{"formula": "HgBr", "sg": "#139", "case": "+1.6% [100] uniaxial strain, lateral dimensions fixed", "xc": "r2SCAN", "me* [m₀]": 0.36}
{"formula": "Al4N3P", "sg": "P-6m2", "xc": "PBE+D3(BJ)", "remark": "doubtful: the gap is so narrow that the bands may be inverted", "me* [m₀]": 0.08}
{"formula": "CsBiF6", "sg": "#148", "xc": "PBEsol+D3", "remark": "doubtful: the differences between the cells may be largely numerical noise or rounding", "me* [m₀]": 1.15}
{"formula": "Zn2Ga3AlO8", "sg": "#166", "xc": "PBEsol", "me* [m₀]": 0.26}
{"formula": "Ca2SnO4", "sg": "Pbam", "case": "on the lattice of Ca2PbO4", "xc": "r2SCAN", "me* [m₀]": 0.37}
{"formula": "SnGe2Si3N8", "sg": "Pm", "case": "+1.2% biaxial strain in the (001) plane", "xc": "PBE", "me* [m₀]": 0.37}
{"formula": "CaYGaO4", "sg": "#107", "xc": "PBEsol", "me* [m₀]": 0.62}
{"formula": "beta-NaS", "sg": "P63/mmc", "case": "+1% biaxial strain in the (0001) plane", "xc": "GLLB-SC", "me* [m₀]": 0.61}
{"formula": "Cu2ScAlO4", "sg": "#187", "case": "under biaxial strain of -1.5% in the (11-20) plane", "xc": "PBEsol", "remark": "doubtful", "me* [m₀]": 0.68}
{"formula": "Sc2Cd3SnO8", "sg": "#8", "case": "+3% uniaxial strain parallel to [001]", "xc": "revTPSS", "me* [m₀]": 0.30}
{"formula": "Zn2SSe", "sg": "P3m1", "case": "-1.2% biaxial strain in the (0001) plane", "xc": "PBEsol", "me* [m₀]": 0.13}
{"formula": "MgSn2O3", "case": "sheet, +2% uniaxial strain along a shortest lattice vector", "xc": "r2SCAN", "me* [m₀]": 0.83}
{"formula": "α-Bi2SeO5", "case": "-4.5% equibiaxial strain in (100), other strain components zero", "xc": "rev-vdW-DF2", "me* [m₀]": 0.74}
{"formula": "MnPSe3", "sg": "#148", "case": "+1.5% [11-20]/[1-100] shear strain", "xc": "rev-vdW-DF2", "remark": "doubtful", "me* [m₀]": 2.19}
{"formula": "Ga2AlBAs4", "sg": "#6", "case": "+1.5% uniaxial strain parallel to [100]", "xc": "PBE", "me* [m₀]": 0.19}
{"formula": "SnGeSi2O8", "sg": "#71", "case": "+2% uniaxial strain parallel to [100]", "xc": "LAK", "me* [m₀]": 0.32}
{"formula": "AsGa2BN4", "sg": "#6", "xc": "PBE", "me* [m₀]": 0.43}
{"formula": "In4SiGe3O14", "sg": "#166", "case": "-1% uniaxial strain parallel to [1-100]", "xc": "r2SCAN", "me* [m₀]": 0.22}
{"formula": "Sn3SiO8", "sg": "Cmmm", "case": "at 15 GPa", "xc": "PBE", "me* [m₀]": 0.25}
{"formula": "SnSiO4", "sg": "C2", "case": "at 4 GPa", "xc": "LDA", "me* [m₀]": 0.50}
{"formula": "CdZnIn4O8", "sg": "#216", "xc": "MS2", "me* [m₀]": 0.18}
{"formula": "PbCdSe2", "sg": "#160", "xc": "PBEsol", "me* [m₀]": 0.47}
{"formula": "SrPbSn2O6", "sg": "P4/mmm", "xc": "mBJ", "me* [m₀]": 0.31}
{"formula": "Hg2ZnTe3", "sg": "#5", "xc": "LDA", "me* [m₀]": 0.29}
{"formula": "BiAlSe3", "sg": "#161", "xc": "r2SCAN+D3(BJ)", "me* [m₀]": 0.80}
{"formula": "SrCaTi2O6", "sg": "#123", "xc": "PBEsol", "me* [m₀]": 0.53}
{"formula": "InKH2O2", "sg": "C2", "xc": "PBEsol", "remark": "doubtful: the gap is so narrow that the bands may be inverted", "me* [m₀]": 0.04}
{"formula": "Ta3NbO10", "sg": "#38", "case": "under biaxial strain of -3.6% in the (001) plane", "xc": "GLLB-SC", "me* [m₀]": 1.59}
{"formula": "TiO2", "sg": "P3121", "case": "-0.5% uniaxial strain along [0001]", "measured": "unstrained TiO2 (anatase, I41/amd): electron mass = 1 m_e (approximate)", "xc": "LDA", "me* [m₀]": 1.16}
{"formula": "W2MoO9", "sg": "#65", "case": "+2% equibiaxial strain in (001), other strain components zero", "xc": "PBE", "remark": "doubtful: the gap is so narrow that the bands may be inverted", "me* [m₀]": 0.24}
{"formula": "rock-salt RbBr", "sg": "#225", "xc": "LDA", "me* [m₀]": 0.35}
{"formula": "sinoite (Si2N2O)", "case": "+1% uniaxial strain parallel to [100]", "xc": "PBE", "me* [m₀]": 0.45}